First-principles data

compound & symmetry & case & method & result \\
\hline
Gd$_{3}$AlO$_{6}$ & P-1, triclinic & (01-2) facet & r2SCAN & E$_{surf}$ 0.9 J/m² \\
filled skutterudite BaOs$_{4}$Sb$_{12}$ & - & (310) facet & r2SCAN & E$_{surf}$ 1.0 J/m² \\
LiBC & P63/mmc & - & evGW0 & calculated energy gap 1.8 eV \\
Mn3Ni & P63/mmc & - & r2SCAN & modulus of rigidity (G) 65 GPa; Young's modulus E 163 GPa \\
Ba4Sn2Bi5 & P2/m & - & r2SCAN+rVV10, from the optical spectrum & free-carrier plasma frequency ω$_{p}$ 3.52 eV \\
Ca$_{3}$SnTe$_{4}$ & R-3m, rhombohedral & temperature: 600, bands: hse06, carriers: holes, doping: 19 & strained cells' levels (r2SCAN, without spin-orbit coupling) & hole deformation potential 1.4 eV \\
U$_{2}$NiGe$_{2}$ & C2/m, monoclinic & - & r2SCAN & spectral bandwidth of optical hyperbolicity 0.00 eV; chroma 2; L* value 77; a* -1; CIELAB yellow-blue coordinate b* 2; smallest principal value of ħω_p 0.98 eV \\
RbPbAsO$_{4}$ & Pnma, orthorhombic & - & G0W0@r2SCAN (with r2SCAN's spin-orbit coupling added) & calculated lowest direct energy gap at the G0W0 level including spin–orbit interaction 5.66 eV; calculated energy difference between the lowest direct and fundamental quasiparticle gaps (G₀W₀ including spin–orbit coupling) 0.00 eV \\
ordered Mg$_{0.5}$Cd$_{0.5}$Se$_{0.5}$S$_{0.5}$ & Pca2$_{1}$, orthorhombic & - & r2SCAN & enthalpy of formation -1.2 eV per atom \\
LaNi$_{3}$Ge$_{2}$ & P6$_{3}$/mmc, hexagonal & (0001) facet, nonmagnetic calculation & r2SCAN & vacuum work function 2.0 eV \\
arsenopyrite-type FeAsTe & - & - & r2SCAN+rVV10 & LTC in the direction of easiest heat flow at 300 K from the phonon Boltzmann equation at the r2SCAN level 21.40 W/m·K \\
Cs$_{2}$In$_{2}$(Te$_{4}$O$_{10}$)(TeO$_{3}$)$_{2}$ & P-1, triclinic & - & r2SCAN & calculated direct gap E$_{g}$^dir 3.60 eV \\